{"formula": "the aqueous cleavage of the Si-O bond of Si(GeH3)3-OH (a cluster model of SiGe) by HF", "case": "3 further explicit waters, etchant at 1 mol/L, associative path", "xc": "ωB97M-V/SMD//B3LYP-D4", "remark": "this method missed its lab check", "reactant-complex free energy at 25 °C, referenced to the free reactants [kJ/mol]": 20.5, "ΔG(separated reactants → intermediate adduct) at 25 °C [kJ/mol]": 59.5, "Gibbs energy change from the separated reactants to transition state 2 (Si–O bond scission accompanied by 2 hydrogen transfers) at 25 °C [kJ/mol]": 62.0, "ΔGPC relative to isolated reactants (T = 25 °C) [kJ/mol]": 10.1}
{"formula": "Sn substituting for Ru at the Σ3 (111)[1-10] symmetric tilt grain boundary in CsCl-type RuAl", "case": "6.49 solute atoms per nm²", "xc": "LAK + Landauer transport", "remark": "the same calculation in r2SCAN missed its lab check on pure metals' clean boundaries; the solute hardly binds there; the solute's site lies off the boundary plane; the solute changed the boundary's structure; may not be converged", "solute-induced increase in specific grain boundary resistance [fΩ m²]": 0.82, "Sharvin-corrected specific resistance [fΩ m²]": 2.35, "1 − T̄ (T̄ = mean electron transmission probability) [%]": 76.5, "area-normalized Landauer conductance [×10¹⁵ S/m²]": 0.3260}
{"formula": "dissociation of adsorbed CHCCHCHCC into adsorbed CCHCHCC and CH on the Al-terminated (110) surface of D0₂₃ ZrAl3", "xc": "rev-vdW-DF2", "remark": "this method missed its lab check", "activation energy from the adsorbed reactant [eV]": 1.09}
{"formula": "initially bare GaAs(110), after adsorbing 0.7 O per nm²", "case": "reaction H2O(g) → O(surface) + H2(g), 1.35 nm² cell", "xc": "RPBE//r2SCAN+rVV10", "remark": "r2SCAN+rVV10 missed its lab check on metals; a rebuilt layer, which a real surface needn't reach", "avg. reaction energy, zero to current coverage [eV]": 0.66}
{"formula": "GaN (gallium nitride)", "case": "B substitutional on Ga neighboring a Be substitutional on Ga, charge 0, Cs symmetry, local vibrational mode: the 2nd highest of 11, shared by the defect's Be and B", "xc": "PBEsol at r2SCAN's lattice", "harmonic vibrational frequency [cm-1]": 776}
{"formula": "ZnO (zinc oxide)", "case": "Tc substitutional on Zn, charge +2, spin 1/2, about Cs symmetry, nucleus: Zn with 4 O at 1.92 to 2.10 Å, 3.04 Å from the atom with the most spin, mean of 2 alike", "xc": "HSE06", "remark": "the ground state is unsure", "quadrupole coupling constant of ⁶⁷Zn [MHz]": 31.4, "nuclear quadrupole coupling asymmetry η": 0.13, "N↑ − N↓ in the atom's Voronoi cell [electrons]": 0.002, "site-projected net spin of s character (PAW sphere) [electrons]": 0.001}
{"formula": "adsorbed SiI2N(CH3)2 splitting into adsorbed N(CH3)2 and SiI2 on the C54-TiSi2(131) slab (Si/Ti-terminated, axes a < b < c)", "xc": "harmonic transition-state theory on rev-vdW-DF2", "remark": "this method missed its lab check on barriers; an adsorbate has partly split; further bonds break past the saddle", "base-10 logarithm of the forward reaction rate constant in s⁻¹ at 200 °C": 7.1, "base-10 logarithm of the forward reaction rate constant in s⁻¹ at 300 °C": 8.3, "base-10 logarithm of the forward reaction rate constant in s⁻¹ at 400 °C": 9.2}
{"formula": "hydroxylated Al2O3(0001) of the α phase, with 15.3 bridging OH groups per nm²", "case": "reaction O-H* + SiMe4 → O-SiMe3* + CH4 (first ligand exchange), 1.37 nm² cell", "xc": "r2SCAN+rVV10", "length of the newly formed Si–O bond in the product [Å]": 1.71}
{"formula": "a Ga dangling bond (backed by three N) with added O near the interface of SiO2 on the polar faces of Al0.25Ga0.75N", "case": "0.6 Å into the Al0.25Ga0.75N from interface 1, the metal face, (0001), of Al0.25Ga0.75N against SiO2", "xc": "TASK", "remark": "one site in one model; shallow levels aren't counted; a lower structure may be missing; the passivant also bonds to other atoms; the passivant doesn't stay bonded at the defect; the defect moves or rebonds away from this site", "charge state with minimum formation energy at the Al0.25Ga0.75N VBM [e]": 1, "stable charge state at the CBM of Al0.25Ga0.75N [e]": -1}
{"formula": "borosilicate glass with four B to 15 Si (modelled as Si30B8O72)", "case": "one CO2 molecule, at one cell's bottleneck, in a ring of 8 Si, 2 B and 10 O atoms, centred 1.78 Å from the nearest atom of the undisturbed glass, closest contact C to O 2.39 Å, at the transition state", "xc": "r2SCAN+rVV10", "remark": "the glass is a bond-switching model", "7th highest harmonic vibrational wavenumber of the guest in the rigid glass [cm-1]": 130, "8th highest harmonic vibrational wavenumber of the guest in the rigid glass [cm-1]": 120}
{"formula": "bare rutile GeO2(110)", "case": "ordered monolayer of the sulfonic acid C18H38O3S (R-SO3H → RSO3* + H*, R = octadecyl, H* on a surface anion)", "xc": "r2SCAN+rVV10 on rev-vdW-DF2 geometries", "remark": "not checked against measurements; sensitive to the slab's thickness; a small difference, which magnifies errors; at one density or more, not every molecule is bonded to the surface; at one density or more, protons moved, so the layer isn't quite the equation's product", "ΔE per added molecule (3.74 → 4.20 molecules/nm², ΔE < 0 favorable) [eV]": -2.1}
{"formula": "amorphous Zr2Al2O7 network", "case": "reaction Zr-O + NH3 → Zr-NH2 + H-O of one molecule with one Zr-O bond, at one 2.17 Å bond picked as typical, with the attacked Zr bonded to 8 O, and the leaving O to 1 Al and 2 Zr at angles of 97° and 112° to the bond", "xc": "r2SCAN on r2SCAN+rVV10 geometries", "remark": "barely checked against measurements; a learned potential made the glass; other bonds change too; probably about 0.2 eV too low, to judge by coupled cluster on molecules; the search is unsure in glasses with a metal; includes the molecule's move from another atom, where it may react more easily; the attacked bond doesn't fully break", "energy barrier relative to the most stable pre-reaction complex at the bond [eV]": 2.51}